HSE06 gives Sc on Al's site next to a vacancy of Al in wurtzite AlN [P63mc] (charge 0, spin 3/2, about Cs symmetry, nucleus: Al with 4 N at 1.87 to 1.89 Å, 1.87 Å from the atom with the most spin, mean of 2 alike, the lower in isotropic coupling's size of 2 such) a ²⁷Al quadrupolar coupling constant of -2.54 MHz, an electric field gradient asymmetry parameter of 0.84, an atomic spin population (Voronoi partitioning) of -0.001 electrons, a spin-up minus spin-down s occupation in the atom's PAW sphere of -0.003 electrons, a p-orbital spin population in the atom's PAW sphere of -0.004 electrons and an atomic d spin population ρ_d (PAW sphere) of 0.004 electrons.
r²SCAN predicts that Ni on Si's site at the 90° Shockley partial in Si [Fd-3m] (Burgers vector 1/6⟨112⟩, line along ⟨110⟩, glide plane (111), core structure: glide set, with the single-period reconstruction, one defect per 15.4 Å of line) (remark: not checked against measurements) has a (0/-1) transition level above the bulk valence band maximum for the defect at the dislocation core of 0.48 eV, a charge transition level ε(+1/0) in the bulk, relative to the VBM of 0.09 eV and a charge transition level ε(0/-1) in the bulk, relative to the VBM of 0.42 eV.
r²SCAN predicts that the bound H–vacancy pair, with the vacancy on the Si site, in niobium disilicide [#180] (H coordinated by 1 Si and 1 Nb) has a H Bader charge of -0.55 e and a V_Bader(H) of 5.9 Å^3.
r²SCAN+rVV10 predicts that the reaction O-SnMe(NMe2)2* + H2O → O-SnMe(NMe2)(OH)* + HNMe2 (co-reactant's ligand exchange; following O-H* + SnMe(NMe2)3 → O-SnMe(NMe2)2* + HNMe2; the grafted Sn is bonded to one O and one OH of the surface) on (010)-oriented β-Ga2O3 with a hydroxylated surface, 5.8 terminal and 5.8 bridge-bonded OH per nm² (lateral cell area of 1.37 nm²) (remark: not checked against measurements; includes a rearrangement after desorption) has an E_des of the gaseous product of -0.16 eV.
RPBE predicts that Sn substituting for Co at the coincidence interface of Si-terminated CoSi2(111) with β-Si3N4(0001) (one solute atom per 0.49 nm², matched at 4:1 surface cells, rotated by 0°, Si3N4 strained by -1.2% and -1.2%) (remark: not checked against measurements; an idealized interface, with no sites tried inside the Si3N4; depends on the coverage, as the cell is narrow) has a min E_seg vs. substitutional solute in bulk CoSi2 (E_seg < 0: segregation favored) of -1.47 eV.
ωB97M-V//ωB97X-D3(BJ) gives an intermediate of the gas-phase silylation Pt(acac)2 + SiH2Cl2 → Pt(SiHCl2)(acac) + Hacac (singlet, whose only reacting bonds are the old Pt-O and the new Pt-Si; Hacac: acetylacetone (enol), acac: acetylacetonate) (remark: not checked against measurements) a ΔH(298 K) relative to separated reactants of -54.1 kJ mol⁻¹.
r²SCAN+rVV10//rev-vdW-DF2 predicts that adsorbed SiH3SiH2 on Mo(321) with preadsorbed Cl at 7.2 atoms/nm² (lateral cell area: 1.11 nm²) (remark: the same calculation in rev-vdW-DF2 missed its lab check on clean surfaces; the layer rearranges into a higher form than its reference, and a lower one may exist; an adsorbate has partly split; an adsorbed state may be short-lived) has a reaction energy of formation from gaseous SiH4 and gaseous H2 of -2.01 eV and a change in E_ads with respect to the pristine surface (positive = less strongly bound) of 1.81 eV.
r²SCAN+rVV10 predicts that a single H2O molecule on freestanding single-layer h-BN with a 13-atom pore of the three rings around one B, its 9 edge atoms each terminated by one H has a zero-point energy shift of the penetration transition state relative to the free-gas limit of 0.036 eV.
PBEsol ΔSCF on r²SCAN+rVV10 geometries gives an F atom (bonded to C; 3.6 Å above the adsorbate-free surface's top heavy atom; one of 3 alike) of intact adsorbed hexafluoroacetylacetone (enol) on clean GaAs(110) (surface coverage 0.74 nm⁻²) (remark: its lab check passed, but had no case like this) a F 1s core-level binding energy (CLBE, from the surface's pre-adsorption vacuum level, aligned to one measured peak) of 692.25 eV.
HSE06 predicts that a Lu–F defect pair (Lu_{Hf}–F_{O}) in monoclinic hafnia (on O bonded to 3 Hf at 2.08 Å on average, magnetization 0 μB per cell at charge 0 and 1 μB per cell at charge -1) (remark: depends on the cell's size; from an extrapolated curve; such barriers missed their lab check, and real ones can be far lower) has a classical electron-capture energy barrier from the crossing of the configuration-coordinate curves, initial charge 0 of 0.18 eV and a nonradiative electron capture barrier in the Marcus approximation, charge state 0 before capture of 0.20 eV.
HSE06 gives Ag substituting for Ge (Ag_{Ge}) in rutile germania [#136] (charge 0, spin 1/2, about D2h symmetry, nucleus: O with 2 Ge at 1.86 to 1.90 Å and 1 Ag at 1.97 Å, 1.97 Å from the atom with the most spin, mean of 4 alike) a ¹⁷O A-tensor eigenvalue of smallest magnitude of -11.4 MHz, a principal component of A(¹⁷O) with the second-largest magnitude of -11.6 MHz, a largest-magnitude principal value of the ¹⁷O hyperfine tensor of -33.3 MHz and a core-polarization contribution to the ¹⁷O isotropic hyperfine coupling constant of 5.41 MHz.
r²SCAN+rVV10 gives a wurtzite-phase Zn0.67Mg0.33O (0001) layer between two grounded N-terminated MoN (0001) contacts (8 cation planes thick, ordered alloy with zigzag chains of the rarer cation, NiAs-type MoN strained to fit the film, abrupt single-domain model, planes numbered from the interface P points away from) (remark: not checked against measurements; an electrode reconstructed) an out-of-plane polar shift between the cation and anion sublattices at cation layer 1 of 0.15 Å, an out-of-plane polar shift between the cation and anion sublattices at cation layer 2 of 0.49 Å, an out-of-plane polar shift between the cation and anion sublattices at cation layer 3 of 0.57 Å, an out-of-plane polar shift between the cation and anion sublattices at cation layer 4 of 0.59 Å, an out-of-plane polar shift between the cation and anion sublattices at cation layer 5 of 0.59 Å and an out-of-plane polar shift between the cation and anion sublattices at cation layer 6 of 0.59 Å.
LAK on r²SCAN geometries gives a Ga atom (bonded to 4 O; 2.96 Å from the defect) at an O vacancy holding two H (charge 0; as two H on metals; the missing O was bonded to 2 In and 2 Ga; nearest metals Ga at 2.0 Å, Ga at 2.0 Å, In at 2.6 Å, In at 2.6 Å and Ga at 3.5 Å) in In-Ga-O in the amorphous phase (In:Ga at. ratio 2:1) (remark: such values missed their lab check; a learned potential made the glass) a ⁷¹Ga C_Q of 23.3 MHz.
r²SCAN gives a Zr–Si defect pair (Zr_{Y}–Si_{Y}) in C-type yttria (charge 0, C1 symmetry, local vibrational mode: the 3rd highest of 3) (remark: its lab check passed, but had no case like this) a change in harmonic wavenumber when the defect's silicon-28 atom is replaced by silicon-30 of -4.9 1/cm.
LC-ωPBE-D3(BJ)/SMD//B3LYP-D4 with no outer waters gives the aqueous conversion of [VO(C4H4O6)(OH)(H2O)2] (distorted octahedral, singlet, ligand bound by 1 alcohol O and 1 carboxyl O, protonated at alcohol O and carboxyl O) to [VO(C4H4O6)(OH)(H2O)] (octahedral, singlet, ligand bound by 1 alcohol O, 1 alcohol OH and 1 carboxyl O, protonated at carboxyl O and coordinated alcohol O) (balanced by liquid water; ligand, in any protonation state: L-tartrate) (remark: not checked against measurements) a standard-state Gibbs free energy change (25 °C) of 1.3 kJ mol⁻¹.
rev-vdW-DF2 gives the surface reaction SiH4(a) → SiH3(a) + H(a) on the Si termination of Mo3Si(110) in the presence of 8.9 preadsorbed Si atoms per nm² (lateral cell area: 1.35 nm²) (remark: this method missed its lab check on clean surfaces' barriers) an intrinsic activation energy of the surface step, from the adsorbed reactant of 0.51 eV, an E_TS − E(separately adsorbed products) of 1.37 eV and an apparent activation barrier, referenced to the gas-phase reactant of 0.23 eV.
LDA predicts that Gd-doped polar orthorhombic HfO2 (Pca2₁) with Gd on 6.25% of cation sites and charge-compensating vacancies on 1.56% of O sites ((001) layer under equibiaxial strain of +1%, one Hf30Gd2O63 special quasi-random cell, domain-wall-free switching through Pbcm with oxygen displaced across the cation layers) (remark: not checked against measurements) has a switching barrier E_b of 158.2 meV per formula unit, an energy of the polarization-reversed state with respect to the starting state, for a fixed dopant arrangement of 3.5 meV per formula unit and a switched charge density along c divided by two (P_s) of 67.0 μC/cm2.
rev-vdW-DF2 predicts that an ordered monolayer of the thiol C8H18S (R-SH → RS* + ½ H2, R = octyl) on pristine Ta-terminated θ-TaN (0001) surface (Γ = 4.48 molecules nm⁻², 1/cell) (remark: this kind of calculation missed its lab check; such tilts were far too large) has a chain tilt with respect to the substrate normal of 42 degrees.
rev-vdW-DF2 gives the adsorbed-state conversion of Hf(NH2)Cl2 into Hf(HCl)(NH)Cl on (100)-oriented HfN with hafnium/nitrogen surface termination (remark: this method puts whole depositions too far uphill) a reaction energy relative to isolated adsorbed species, without coadsorbate interactions of 2.15 eV.
ωB97X-D3(BJ) gives the exit-channel complex of the gas-phase CoCl2 + Zn(C2H5)2 → Co(C2H5)Cl + Zn(C2H5)Cl ligand exchange (2S + 1 = 4) an entropy difference ΔS vs. free reactants (298 K, 1 bar) of -139.0 J/(mol K), a d(Cl–Zn) of the additional bond between the reactants of 2.33 Å, a MBO(Cl–Zn) for the additional bond between reactants 1 and 2 of 0.52, a Hirshfeld fragment charge (first reactant) of -0.08 e and a sum of atomic spin populations over the first reactant of 2.81.
r²SCAN ΔSCF on r²SCAN+rVV10 geometries gives an O atom (in C3H8AlO2; bonded to C and Al; accepting an H bond from O) of the adsorbed product of the step O-AlMe(OiPr)* + H2O → O-Al(OH)(OiPr)* + CH4 (earlier: AlMe2(OiPr) monomer binds at O-H and loses Me as CH4) on hydroxylated α-Al2O3(0001), with 15.3 bridging OH per nm² (coverage 0.73 per nm²) (remark: its lab check passed, but had no case like this; the product may have lower forms) an O 1s chemical shift referenced to the substrate's own O 1s line of 0.50 eV, a ΔBE_initial(O 1s) vs. substrate peak of 0.11 eV and a final-state contribution to the O 1s core-level shift relative to the substrate peak of 0.39 eV.
HSE06-D3(BJ) on r²SCAN+rVV10 geometries predicts that a bilayer of GaSe-type GaInS2 (S-In-Ga-S from the bottom) on ZrS2 in AbC BccB stacking (stacking written from the bottom layer up, anion sites capitalized, lattice mismatch fully accommodated by strain) (remark: not checked against measurements; sensitive to the layer spacing, which this method didn't relax) has an energy relative to AbC AbbA stacking of 16.98 meV per unit cell.
DD-RSH-CAM gives B substituting for Zr (B_{Zr}) in zircon (ZrSiO4) (remark: a charge may not be stable; this method missed its lab check on levels) a photoluminescence linewidth at 300 K for recombination of a conduction-band electron with the defect in charge state 0 of 0.91 eV.
RPBE//rev-vdW-DF2 predicts that Al(CH3)3/RuAl(110) with mixed Al/Ru termination (remark: the same calculation in rev-vdW-DF2 missed its lab check on binding energies) has a ΔG_ads (harmonic approximation, 200 °C, 10 Pa) of 0.69 eV, a ΔG_ads (harmonic approximation, 300 °C, 10 Pa) of 0.97 eV and a ΔG_ads (harmonic approximation, 400 °C, 10 Pa) of 1.25 eV.
BEEF-vdW on rescaled rev-vdW-DF2 geometries gives inward diffusion of O at the Si/Ti-terminated TiSi(210) surface (axes b < c < a, the most weakly bound atom of an adsorbed layer of 10.3 O atoms/nm² (10 per cell), with the others left on the surface, from its most stable site up to 2.15 Å deep to that 2.15 to 4.3 Å deep) (remark: not checked against measurements) an overall energy barrier without zero-point correction of 2.90 eV.
HSE06 on r²SCAN geometries predicts that a metal with a share of the trapped electrons at an O vacancy (charge 0) in amorphous In-Ga-Zn oxide (In:Ga:Zn = 2:1:1) (remark: such values missed their lab check; a learned potential made the glass; some sites may ionize in a larger cell) has a maximum absolute ⁷¹Ga quadrupolar coupling constant C_Q among 21 sites where that atom is Ga of 32.9 MHz, a ⁷¹Ga NMR C_Q magnitude spread (1σ, 21 sites where that atom is Ga) of 5.4 MHz, a mean magnitude of the ⁷¹Ga quadrupole coupling constant C_Q over the 18 sites bonded to 3 O of 20.7 MHz and a mean magnitude of the ⁷¹Ga quadrupole coupling constant C_Q over the 3 sites bonded to 4 O of 17.2 MHz.
PBEsol predicts that the band of the rock of CH3 bonded to C (mixed with the rock of CH3 bonded to N; one mode per cell) at the reacting site after the step N-Hf(NH2)(NEtMe)2* + NH3 → N-Hf(NH2)2(NEtMe)* + HNEtMe (earlier: Hf(NEtMe)4 binds at N-H and loses NEtMe as HNEtMe, then NH3 replaces the grafted group's NEtMe with NH2, releasing HNEtMe) on β-Si3N4(0001) with 6.0 NH2 and 6.0 NH per nm² (1.5 nm² cell) (remark: not checked against measurements; the product may have lower forms) has an out-of-plane IR intensity per cell of 2.5 km/mol.
HSE06 on r²SCAN geometries gives an O atom (neighbours Ga at 1.79 Å (which has 3 O), Ga at 1.87 Å (4 O), Zn at 2.01 Å (4 O); 3.62 Å from the defect) at an O vacancy (charge +2; the missing O was bonded to 1 In, 1 Ga and 1 Zn; nearest metals In at 2.1 Å, Zn at 2.3 Å, Ga at 2.6 Å, Ga at 3.7 Å and Ga at 3.9 Å) in amorphous oxide with a metal composition of In:Ga:Zn = 1:2:1 (remark: such values missed their lab check; a learned potential made the glass) a nuclear quadrupole coupling constant C_Q of ¹⁷O of 5.79 MHz and a quadrupolar asymmetry parameter η_Q of 0.76.
r²SCAN gives a Mg–As defect pair (Mg_{Si}–As_{Si}) in 4H-silicon carbide (4H polytype, charge -1, C1 symmetry, local vibrational mode: the 3rd highest of 5, mostly of atoms other than the defect's Mg, in a phonon gap) (remark: its lab check passed, but had no case like this; the structure may be metastable in r2SCAN) a harmonic frequency of 709 1/cm, a harmonic vibrational wavenumber after ²⁴Mg → ²⁶Mg substitution of the defect Mg atom of 708 1/cm and a harmonic frequency with ¹³C replacing one ¹²C atom 2.09 Å from the defect's Mg of 692 1/cm.
rev-vdW-DF2 predicts that the dissociation step *CHCHCHCCH → *CHCCH + *C2H2 on the (110) facet of CoSi2 terminated by both Co and Si (remark: not checked against measurements) has a reaction energy relative to isolated adsorbed species, without coadsorbate interactions of 0.77 eV.
LAK on r²SCAN geometries predicts that an O atom (bonded to 2 In, 1 Ga and 1 Zn; 2.86 Å from the defect) at an O vacancy (charge +2; the missing O was bonded to 2 In, 1 Ga and 1 Zn; nearest metals In at 2.4 Å, In at 2.5 Å, Ga at 2.6 Å, Zn at 2.9 Å and Zn at 3.0 Å) in amorphous In-Ga-Zn oxide (In:Ga:Zn = 3:2:1) (remark: such values missed their lab check; a learned potential made the glass) has a nuclear quadrupole coupling constant C_Q of ¹⁷O of -2.09 MHz.
CCSD(T)//ωB97X-D3(BJ) gives gaseous Ta(vinyl)Cl4 (name: tetrachloro(vinyl)tantalum) (remark: not checked against measurements) a vertical ionization energy of 10.56 eV, an IP_ad (cation rearranges during geometry optimization) of 8.98 eV, a VEA of 1.98 eV, an EA_ad of 2.30 eV and a vertical photodetachment energy of the anion of 2.51 eV.